Within r2SCAN on r2SCAN+rVV10 geometries, a Hf atom (bonded to 4 N, and to Cl of the surface) of intact adsorbed Hf(NMe2)4 on Si0.5Ge0.5(100)-(2×1), with one Cl on each dimer atom (coverage 0.82 per nm²) (remark: one random arrangement of the alloy; at best metastable, as a reacted form is lower) is found to have a ground-state QTAIM charge of Hf of 2.32 e, a Bader charge of Hf with the core hole (hole charge included) of 2.30 e and a number of electrons gained by the adsorbate on core-hole formation from Bader analysis, which overestimates the charge transfer of 0.20. A surface Hf atom (bonded to 8 O; 2.1 Å below the adsorbate-free surface's top heavy atom) beside reacted F2 (split into 2 × F (on Hf)) on hydroxylated monoclinic HfO2(-111), with 2.3 terminal OH, 2.3 bridging OH and 2.3 H2O per nm² (coverage 0.76 per nm²) was studied in r2SCAN on r2SCAN+rVV10 geometries (remark: other products may be lower), where its ground-state QTAIM charge of Hf equals 2.68 e and its Bader charge of Hf with the core hole (hole charge included) equals 2.82 e. A Hf atom (in C12H33HfN4; bonded to 4 N, and to O of the surface) of reacted Hf(NEtMe)4 (turned into C12H33HfN4 (with H from the slab, on O)) on β-Si3N4 (0001) facet functionalized with OH at 6.0/nm² and NH at 6.0/nm² (coverage 0.67 per nm²) was studied in r2SCAN on r2SCAN+rVV10 geometries (remark: the surface is metastable, as it has a lower form; other products may be lower), where its ground-state QTAIM charge of Hf equals 2.42 e, its Bader charge of Hf with the core hole (hole charge included) equals 2.41 e and its number of electrons gained by the adsorbate on core-hole formation from Bader analysis, which overestimates the charge transfer equals 0.17. Hf migration by the vacancy mechanism in NbSi2 (P6222) (on Nb's site, paired with a vacancy of Nb) was studied in r²SCAN, where its Bader charge of Hf in the lowest-energy configuration equals 1.38 e, its magnetic moment of the hafnium atom in the minimum-energy configuration equals 0 Bohr magnetons, its defect-induced volume change upon relaxation, lowest-energy state equals -0.7 Å3, its shortest Hf–Si interatomic distance in the most stable configuration equals 2.64 Å and its shortest Hf–Nb interatomic distance in the most stable configuration equals 3.22 Å. A Hf atom (bonded to 6 C and 2 Cl, and to 2 O of the surface) of intact adsorbed HfCp2Cl2 on monoclinic ZrO2(-111) hydroxylated to 4.5 bridged OH groups/nm² (coverage 0.75 per nm²) was studied in r2SCAN on r2SCAN+rVV10 geometries (remark: partly dissociated, with a bond stretched by over 18%; at best metastable, as a reacted form is lower; a bond of the surface opens), where its ground-state QTAIM charge of Hf equals 2.36 e, its Bader charge of Hf with the core hole (hole charge included) equals 2.27 e and its number of electrons gained by the adsorbate on core-hole formation from Bader analysis, which overestimates the charge transfer equals 0.28. Within r²SCAN, C on O's site next to Ta on Hf's site in HfZrO4 (Pc) (polar orthorhombic phase, Hf and Zr in alternate (001) planes, charge -3, on the O site with 2 Hf at 2.13 to 2.25 Å and 2 Zr at 2.13 to 2.26 Å) is found to have a q_Bader(Hf) for one atom 3.8 Å from the defect center of 2.64 e, a q_Bader(Zr) for one atom 4.2 Å from the defect center of 2.64 e and a q_Bader(O) for one atom 4.4 Å from the defect center of -1.33 e. A Hf atom (in C7H12HfNO; bonded to O, N and 5 C, and to 3 O of the surface) of the adsorbed product of the step O-Hf(C5H5)(NMe2)2* + H2O → O-Hf(C5H5)(NMe2)(OH)* + HNMe2 (earlier: HfCp(NMe2)3 binds at O-H and loses NMe2 as HNMe2) on hydroxylated (0001) surface of hexagonal La2O3 with 10.0 OH groups per nm² (coverage 0.83 per nm²) was studied in r2SCAN on r2SCAN+rVV10 geometries (remark: one of several forms of this termination; the surface is metastable, as it has a lower form; the product may have lower forms; a little less sure, as it converged slowly), where its Bader charge of Hf with the core hole (hole charge included) equals 2.54 e and its number of electrons gained by the adsorbate on core-hole formation from Bader analysis, which overestimates the charge transfer equals 0.40. Within r2SCAN on r2SCAN+rVV10 geometries, a Hf atom (bonded to 4 Br, and to 3 Co of the surface) of intact adsorbed HfBr4 on clean Co(0001) surface (coverage 1.19 per nm²) is found to have a ground-state QTAIM charge of Hf of 1.84 e, a Bader charge of Hf with the core hole (hole charge included) of 1.48 e, a local spin magnetic moment on Hf in the ground state of -0.48 Bohr magnetons, a local spin magnetic moment on Hf in the core-hole state of -0.79 Bohr magnetons and a number of electrons gained by the adsorbate on core-hole formation from Bader analysis, which overestimates the charge transfer of 1.17.